Simulation summary

compound, symmetry, system, theory, remark, mean electron effective mass [electron masses], experimental value
Ge2MgO8Zn3, "R-3m, #166", -, DFT (PBEsol), -, 0.25, -
AsCdGeP, "Cc, #9", -, PBEsol+D3(BJ), doubtful: the gap is so narrow that the bands may be inverted, 0.03, -
Se4SnZr, "Cmc21, #36", "atomically thin sheet, thickness 1 layer", rVV10, -, 0.55, -
Fe6AlIn3Si6, P1, -, r2SCAN meta-GGA, doubtful: the gap is so narrow that the bands may be inverted, 2.34, -
Ga4InO12Sc3, "C2/m, #12", -, r2SCAN+D3(BJ), -, 0.35, -
Cd2GaLiS4, "I-42m, #121", -, r2SCAN meta-GGA, -, 0.23, -
GaIn3Se3Te, "Pm, #6", -, rev-vdW-DF2, doubtful: the gap is so narrow that the bands may be inverted, 0.05, -
Lu3InS6, R-3, -, r2SCAN meta-GGA, -, 0.74, -
Al2AsP, "I-42d, #122", -, DFT (PBEsol), doubtful, 0.31, -
Mg5SSe4, "Immm, #71", -, HLE17, doubtful, 0.33, -
H6IrK2Na, "Fm-3m, #225", -, DFT-LDA, -, 0.46, -
Ba2SrZn3O6, C2, -, r2SCAN meta-GGA, -, 0.38, -
I2Mg, "P3m1, #156", "atomically thin sheet, layer count 4", GAM, -, 0.41, -
Na4SSe3, "P3m1, #156", -, DFT (PBEsol), -, 0.28, -
Li4Ge2S3O3, P1, -, HSE06 hybrid DFT, -, 0.43, -
O2Si, "P1, #1", -, r2SCAN meta-GGA, -, 0.58, "O2Si (amorphous): electron mass 0.5 m_e (film, tunnelling effective mass, thermally grown thin oxide, Fowler-Nordheim tunnelling)"
Cd3BPO7, Cm, -, r2SCAN meta-GGA, -, 0.41, -
Ga2Al2B2As5P, C2, -, DFT (PBEsol), doubtful: it relaxed to a cell whose proportions differ from the given one's by over 8%, 0.32, -
BeGeP4SnZn, "I-4, #82", -, HSE06 hybrid DFT, doubtful, 0.26, -
Al2GaInP3Sb, "Amm2, #38", -, r2SCAN meta-GGA, doubtful, 0.21, -
BeCdSnSiP4, I-4, -, DFT-LDA, -, 0.30, -
AtFRa, "P4/nmm, #129", -, r2SCAN+rVV10+SOC, -, 0.21, -
KRbS3Sn2, "R-3m, #166", -, TASK, -, 0.31, -
KLiO4Se, "Imm2, #44", -, DFT (PBEsol), -, 0.67, -